Calculated properties

[r²SCAN] Hf3Zr3NiSb2 [P31m, trigonal], neutral interstitial H, periodic cell with 27 atoms: N(E) within ~0.4 eV of EF = 0.602 states/eV per atom
[HSE] PtPd14Cu [Amm2, orthorhombic]: N(E) within ~0.4 eV of EF = 1.174 states/eV per atom
[GGA-PBEsol] TiCoPtGa [R3m, rhombohedral], Al incorporated on the Ga sublattice, site fraction 1/8: a = 4.259 Å, c = 10.41 Å, average distance from the dopant site to its 8 nearest neighbors = 2.588 Å, volumetric strain based on volume per atom = -0.006 %
[GGA-PBEsol] Ge3C5 [Cm, monoclinic]: conduction-band effective mass = 0.45 m_e
[r²SCAN] ordered Cd0.25Zn0.75Te [P1, triclinic], neutral Cd on the Zn site (site 2 of 3), periodic cell with 32 atoms: mean outward displacement of first-shell atoms from the defect site = 0.145 Å, maximum change in position of a host atom = 0.149 Å
[GGA-PBEsol] ZrW4Mo5(110) surface [P4/mmm, tetragonal], d_slab = 6.7 Å: surface energy = 3.2 J m-2
[r²SCAN] CuBSSe [I212121], neutral S-on-B antisite, 32-atom cell: mean outward displacement of first-shell atoms from the defect site = 0.298 Å, maximum change in position of a host atom = 0.634 Å
[HSE] In5AlPSb5 [P1, triclinic], neutral Al on the In site (site 1 of 5), periodic cell with 36 atoms: theoretical maximum gap around the Fermi energy = 0.429 eV, theoretical E_gap (HOMO-LUMO) = 0.429 eV
[LDA] SbSeCl [C2/m, monoclinic], sheet, 1L: electron affinity (EA) = 5.1 eV
[MACE-MPA-0 (machine-learned potential)] InGa4Al3As8 [Pm], Fe substituting for Ga (site 4 of 4), 1 in 16: ΔE_sub = 1.6 eV
[r²SCAN] α-Sr2VO4 [I4/mmm, tetragonal], Na incorporated on the Sr sublattice, site fraction 1/10: a = 3.803 Å, c = 12.53 Å, average distance from the dopant site to its 9 nearest neighbors = 2.673 Å, volumetric strain based on volume per atom = -0.871 %
[r²SCAN] Au2In2SnBi [R3m, rhombohedral], neutral In on the Au site (next to 1 Bi, 6 In and 1 Sn), periodic cell with 24 atoms: mean outward displacement of first-shell atoms from the defect site = 0.109 Å, maximum change in position of a host atom = 0.129 Å
[TM] RhZn2Ga(010) surface [P21/m, monoclinic], d_slab = 4.1 Å: N(E) within ~0.2 eV of EF = 0.676 states/eV per atom
[r²SCAN] SrPd2GaSn(100) surface [P4/nmm, tetragonal], d_slab = 9.2 Å: theoretical electronic band gap = 0.0 eV
[r²SCAN] CoB2SnO6 [R-3], N substituting for O, 1 in 18: total spin magnetic moment of the cell = 10 Bohr magnetons, largest local spin magnetic moment μ_spin = 2.833 Bohr magnetons
[GGA-PBEsol] Heusler Ni2MnSn [Fm-3m], (110) surface, 8.4 Å film: work function = 4.5 eV